First-principles data

Crystal; Space group; Case; Functional; Result
B1 Rb1 S3; P21/c, #14; (001) face, 5.6 Å film; DFT-HSE06; "⟨d_NN⟩ 2.145 Å; vertical distance between the film's topmost and bottommost nuclei 6.496 Å; shortest interatomic distance 1.751 Å"
Hf3PdNi2Al3; P-62m; (10-10) surface, 12.0 Å film; DFT-r2SCAN; "⟨d_NN⟩ 2.558 Å; vertical distance between the film's topmost and bottommost nuclei 10.64 Å; shortest interatomic distance 2.503 Å"
Bi1 Ca2 Cd1 Sb1; Cmc21, #36; (100) face, 9.3 Å film; DFT-PBEsol; "⟨d_NN⟩ 2.940 Å; vertical distance between the film's topmost and bottommost nuclei 7.699 Å; shortest interatomic distance 2.781 Å"
Co1 Ge1 Zr2; P21/m, #11; (001) face, 13.7 Å film; DFT-r2SCAN; "⟨d_NN⟩ 2.538 Å; vertical distance between the film's topmost and bottommost nuclei 12.31 Å; shortest interatomic distance 2.414 Å"
Co2 Ir1; C2/m, #12; (001) face, 11.6 Å film; DFT-PBEsol; "⟨d_NN⟩ 2.468 Å; vertical distance between the film's topmost and bottommost nuclei 9.903 Å; shortest interatomic distance 2.447 Å"
Ba1 Fe1 Mn1 P2; I-4m2, #119; (100) face, 7.6 Å film; DFT-r2SCAN; "⟨d_NN⟩ 2.424 Å; vertical distance between the film's topmost and bottommost nuclei 6.041 Å; shortest interatomic distance 2.165 Å"
In1 Pd8; I4/mmm, #139; (110) face, 11.8 Å film; DFT-r2SCAN; "⟨d_NN⟩ 2.767 Å; vertical distance between the film's topmost and bottommost nuclei 9.864 Å; shortest interatomic distance 2.764 Å"
Al6 Ni1 Rh3; P3m1, #156; (11-20) face, 4.1 Å film; DFT-r2SCAN; "⟨d_NN⟩ 2.451 Å; vertical distance between the film's topmost and bottommost nuclei 2.130 Å; shortest interatomic distance 2.404 Å"
half-Heusler TaIrGe; -; (110) face, 10.5 Å film; DFT-r2SCAN; "⟨d_NN⟩ 2.531 Å; vertical distance between the film's topmost and bottommost nuclei 8.612 Å; shortest interatomic distance 2.479 Å"
Au1 Ba1 Sb1 Te3; P21/m, #11; (010) face, 11.1 Å film; DFT-r2SCAN; "⟨d_NN⟩ 2.866 Å; vertical distance between the film's topmost and bottommost nuclei 9.949 Å; shortest interatomic distance 2.664 Å"
Mo2 Nb2 S10 W1; Cm, #8; two-dimensional structure, 1 layer; r2SCAN+D3(BJ); "⟨d_NN⟩ 2.414 Å; thickness t measured between outermost atomic centres 3.114 Å; a-axis length 3.256 Å; unit-cell parameter b 28.18 Å"
ZrTiSi4; P-1; (010) surface, 15.1 Å film; DFT-r2SCAN; "⟨d_NN⟩ 2.485 Å; vertical distance between the film's topmost and bottommost nuclei 14.19 Å; shortest interatomic distance 2.334 Å"
Au3 Pt1; -; thin (110)-oriented layer, about 8 Å thick ({100} on the underlying cubic axes), with Fe for the outermost Au; DFT-PBEsol; "⟨d_NN⟩ 2.603 Å; thickness t measured between outermost atomic centres 5.744 Å; nearest-neighbour distance from a substitution site to the rest of the slab 2.532 Å"
Fe1 Nb2; I4/mmm, #139; (100) face, 7.8 Å film; DFT-r2SCAN; "⟨d_NN⟩ 2.623 Å; vertical distance between the film's topmost and bottommost nuclei 6.161 Å; shortest interatomic distance 2.592 Å"
Ga6 Ni5; Immm, #71; (001) face, 11.9 Å film; DFT-r2SCAN; "⟨d_NN⟩ 2.424 Å; vertical distance between the film's topmost and bottommost nuclei 10.17 Å; shortest interatomic distance 2.375 Å"
N1 Ta1 W1; P31m, #157; (10-10) face, 13.5 Å film; DFT-r2SCAN; "⟨d_NN⟩ 2.072 Å; vertical distance between the film's topmost and bottommost nuclei 11.98 Å; shortest interatomic distance 1.979 Å"